Simulation summary

| Formula | Case | Theory | Remark | Net spin on all the Ni atoms [electrons] | Net spin on all the O atoms [electrons] | Net spin on all the Sn atoms [electrons] |
|---|---|---|---|---|---|---|
| rutile tin(IV) oxide | Ni atom occupying a Sn lattice site, -2 charge state, total spin 1, close to D2h | PBEsol on HSE06 geometries | not a gapped ground state in this method | 1.69 | 0.40 | -0.09 |